Simulation summary

formula; system; method; remark; thermodynamic threshold energy at 0 K [eV]
gas-phase dissociative electron attachment e⁻ + SnCp2 → SnCp⁻ (rearranged) + Cp; -; B2GP-PLYP-D3(BJ)//ωB97X-D3(BJ); not checked against measurements; 2.11
dissociative electron capture by Mo(NH2) to form Mo + NH2⁻ in the gas phase; -; ωB97M-V//ωB97X-D3(BJ); "not checked against measurements; a structure keeps a stray imaginary mode"; 2.09
the gas-phase ion-pair formation e⁻ + CH2OMe → HCHO⁺ + CH3⁻ + e⁻; parent molecule: methoxymethyl radical; ωB97M-V//ωB97X-D3(BJ); not checked against measurements; 11.08
gas-phase dissociative electron attachment e⁻ + InMe2(dmae) → InMe(dmae)⁻ + CH3; dmae: 2-dimethylaminoethoxo; ωB97M-V//ωB97X-D3(BJ); not checked against measurements; 1.49
reaction MgCl(OH)(g) + e⁻ → MgCl⁻(g) + OH(g); -; PBE0-D3(BJ)//ωB97X-D3(BJ); not checked against measurements; 2.86
gas-phase dissociative electron attachment e⁻ + Ir(OMe)2 → Ir(OMe) + OCH3⁻; -; CCSD(T)//ωB97X-D3(BJ); "not checked against measurements; a ground state's spin is unsure"; 2.19
reaction InCl2(OH2)(g) + e⁻ → InCl2⁻(g) + H2O(g); -; CCSD(T)//ωB97X-D3(BJ); not checked against measurements; -2.75
the gas-phase dissociative electron attachment e⁻ + InOBr → InO⁻ + Br; -; PBE0-D3(BJ)//ωB97X-D3(BJ); not checked against measurements; 0.63
electron-impact cracking of MoO2Cl2(AsH3) gas to MoO2Cl2⁺ + AsH3 + 2e⁻; -; ωB97M-V//ωB97X-D3(BJ); not checked against measurements; 11.70
e + LaCl2I → I + LaCl2+ + 2e (dissociative ionization, gas phase); -; B2GP-PLYP-D3(BJ)//ωB97X-D3(BJ); "not checked against measurements; includes a large, rough spin-orbit shift"; 9.87
gas-phase dissociative ionization e⁻ + PhEt → CH2Ph + CH3⁺ + 2 e⁻; parent molecule: ethylbenzene; CCSD(T)//ωB97X-D3(BJ); -; 13.12
the gas-phase dissociative ionization e⁻ + SrI → Sr + I⁺ + 2 e⁻; -; ωB97M-V//ωB97X-D3(BJ); "not checked against measurements; the neutral has a lower form"; 13.02
electron-impact ion-pair formation from gas-phase HfCl3(OH) giving HfCl2(OH)⁺ and Cl⁻; -; ωB97M-V//ωB97X-D3(BJ); not checked against measurements; 9.03
O-loss channel forming VCl⁻ in DEA to gaseous VOCl; -; B2GP-PLYP-D3(BJ)//ωB97X-D3(BJ); not checked against measurements; 5.55
the gas-phase dissociative ionization e⁻ + SeCl(SH) → SeCl⁺ + SH + 2 e⁻; -; ωB97M-V//ωB97X-D3(BJ); not checked against measurements; 11.68
gas-phase dissociative electron attachment e⁻ + VO(OMe) → V(OMe)⁻ + O; -; CCSD(T)//ωB97X-D3(BJ); "not checked against measurements; some of this molecule's thresholds have a large triples correction"; 5.89